Simulation summary

1. an O vacancy near the interface of SiO2 on Si0.75Ge0.25(001) strained to Si, 0.4 Å into the amorphous SiO2 from interface 1: HSE (remark: one site in one model; one charge is only metastable; this method missed its lab check) transition level above valence band of Si0.75Ge0.25 (+2/+1) -0.03 eV, transition level above valence band of Si0.75Ge0.25 (+2/0) -1.40 eV, transition level above valence band of Si0.75Ge0.25 (+1/0) -2.76 eV
2. Ti on Si's site near the interface of pseudomorphic Si0.75Ge0.25 on Si(001), Si0.75Ge0.25 side of interface 1, depth 2.1 Å, 4 Si first neighbours: TASK (remark: one site in one model) transition level above valence band of Si0.75Ge0.25 (0/-1) 0.62 eV
3. Ge_i near the HfO2/SiO2/Si0.75Ge0.25(001) interface (Si0.75Ge0.25 strained to Si), 2.3 Å into the amorphous SiO2 from interface 4, the lower (001) face of Si0.75Ge0.25 against SiO2, bonded to 3 O at charge +2, bonded to 1 H + 1 O + 1 Si at charge 0: HSE (remark: one site in one model; one charge is only metastable; the defect moves or rebonds away from this site; this method missed its lab check) transition level above valence band of Si0.75Ge0.25 (+1/0) -0.78 eV, transition level below conduction band of Si0.75Ge0.25 (+1/0) 1.69 eV, transition level above valence band of amorphous HfO2 (+1/0) 2.73 eV, transition level below conduction band of amorphous HfO2 (+1/0) 2.82 eV, transition level above valence band of amorphous SiO2 (+1/0) 3.33 eV, transition level below conduction band of amorphous SiO2 (+1/0) 4.14 eV